First-principles data

Y vacancy on Al-terminated D019 Al3Y(10-11), ideal cut, lowest-energy termination
functional: r²SCAN
remark: this method missed its lab check on pure metals' adatoms; its lowest form is Al vacancy plus Al on Y's site; a lower path may exist; may not be converged with the cell's size; this ideal face wouldn't be stable in equilibrium
migration barrier (along [010]): 3.00 eV
activation energy of diffusion, formation plus migration (along [010], stoichiometric crystal at 300 °C): 3.40 eV
migration barrier counted from the lowest metastable state on its path (along [010]): 2.59 eV

diffusion of the Al self-interstitial along the Σ7 (321)[-111] symmetric tilt grain boundary in CsCl-type NiAl
functional: r²SCAN
remark: not checked against measurements; a path might leave an antisite behind; may depend on the cell's width
migration barrier (along [1-45]): 1.40 eV

cubic Cu in Fm-3m, no. 225, C interstitial migration, path: the lowest for long-range travel
functional: PBEsol
migration barrier: 1.17 eV

trigonal Ta2N in P-31m, no. 162, Au diffusion by exchange with a vacancy, on Ta's site, paired with a vacancy of Ta
functional: r²SCAN
remark: not checked against measurements; activation energies built on it missed their lab check
migration barrier (within the (001) plane): 4.19 eV
upper bound on the migration barrier (in all three dimensions): 4.27 eV
top of the highest hop in which the guest moves (above the lowest guest-vacancy pair): 2.10 eV

gold adatom on the aluminum-terminated (001) face of AuAl in the P21/m structure, ideal cut, lowest-energy termination, cell with β = 92°
functional: r²SCAN
remark: this method missed its lab check on pure metals' adatoms; its lowest form is Al vacancy plus Al adatom plus Au adatom; a lower path may exist; this ideal face wouldn't be stable in equilibrium
migration barrier (along [010]): 0.53 eV
activation energy of diffusion, formation plus migration (along [010], stoichiometric crystal at 300 °C): 0.87 eV
migration barrier counted from the lowest metastable state on its path (along [010]): 0.50 eV
migration barrier (across [010]): 0.95 eV
activation energy of diffusion, formation plus migration (across [010], stoichiometric crystal at 300 °C): 1.28 eV
migration barrier counted from the lowest metastable state on its path (across [010]): 0.92 eV

diamond cubic Si, Co interstitial migration, path: the lowest for long-range travel, charge 0
functional: HSE06
migration barrier: 0.17 eV

surface vacancy V_Al on L1_2-structured Al3Lu(100) with a mixed Al–Lu top layer, ideal cut, lowest-energy termination
functional: RPBE
remark: the same calculation in r2SCAN missed its lab check on pure metals' adatoms
migration barrier: 2.34 eV
activation energy of diffusion, formation plus migration (stoichiometric crystal at 300 °C): 3.43 eV

hexagonal TaN in P-6m2, no. 187, Ni diffusion by exchange with a vacancy, on N's site, paired with a vacancy of N
functional: r²SCAN
remark: not checked against measurements; activation energies built on it missed their lab check
migration barrier (within the (001) plane): 3.37 eV
upper bound on the migration barrier (in all three dimensions): 5.90 eV
top of the highest hop in which the guest moves (above the lowest guest-vacancy pair): 0.37 eV

diffusion of the Si vacancy along the coincidence interface of B20 CoSi(001) with Ru(0001), matched at 5:15 surface cells, rotated by 11.6°, Ru strained by 2.5% and -1.4%
functional: PBEsol
remark: the same calculation in r2SCAN missed its lab check; an idealized interface; not relaxed in its magnetic state; the interface was relaxed in a higher electronic state
migration barrier (along [100]): 1.50 eV
migration barrier (along [010]): 1.50 eV
migration barrier in the easiest direction minus the bulk's: 0.47 eV
migration barrier in the easiest direction minus the bulk's, plus the segregation energy: -0.39 eV

Ti2AlC in P63/mmc, Cu migration by the vacancy mechanism, on Al's site, paired with a vacancy of Al
functional: PBEsol on r²SCAN geometries
remark: not checked against measurements; activation energies built on it missed their lab check
migration barrier (within the (001) plane): 0.93 eV
top of the highest hop in which the guest moves (above the lowest guest-vacancy pair): 0.38 eV

tetragonal Mo2N in I41/amd, no. 141, Au interstitial migration
functional: r²SCAN
remark: not checked against measurements; the host's order may not be its lowest; the perfect host can distort, which makes this less sure; a lower, rearranged form of the interstitial may be missing; the whole cell distorts, so it may depend on the cell's size
migration barrier (within the (001) plane): 1.85 eV
migration barrier (in all three dimensions): 2.16 eV
solution energy at the highest saddle (against bulk Au): 7.49 eV

silicon vacancy defect on the (011)-oriented surface of MnP-type IrSi terminated by Si atoms, ideal cut, lowest-energy termination
functional: RPBE
remark: the same calculation in r2SCAN missed its lab check on pure metals' adatoms; the perfect crystal would probably distort at 0 K; a lower path may exist; the crystal distorts easily, so it may depend on the cell
migration barrier (along [100]): 2.38 eV

α-Al2O3 in R-3c, Na migration by the interstitial mechanism, path: the lowest for long-range travel within one plane, charge +1
functional: PBEsol
remark: not checked against measurements
migration barrier: 2.49 eV
migration volume (positive if pressure raises the barrier): 5.4 Å³
slope of the migration barrier with tensile biaxial strain in the (001) plane: -48 meV/%
slope of the migration barrier with tensile strain under uniaxial stress along [100] (minimum over orientations): -60 meV/%
slope of the migration barrier with tensile strain under uniaxial stress along [100] (maximum over orientations): 11 meV/%

vacant Sc site on the Sc/Si-terminated (010) facet of ScSi (structure type CrB), ideal cut, lowest-energy termination
functional: r²SCAN
remark: this method missed its lab check on pure metals' adatoms; uses lower magnetic states in which it wasn't relaxed
migration barrier (along [001]): 2.98 eV
activation energy of diffusion, formation plus migration (along [001], stoichiometric crystal at 300 °C): 3.59 eV
migration barrier (across [001]): 3.15 eV
activation energy of diffusion, formation plus migration (across [001], stoichiometric crystal at 300 °C): 3.77 eV

cubic Ta in Im-3m, no. 229, Mn interstitial migration
functional: RPBE on r²SCAN geometries
remark: not checked against measurements; a lower path may be missing; activation energies built on it missed their lab check
migration barrier (in all three dimensions): 0.26 eV

rutile SnO2 in P42/mnm, C migration by the interstitial mechanism, path: the lowest for long-range travel along one line, charge +4
functional: PBEsol
remark: not checked against measurements
migration barrier: 0.75 eV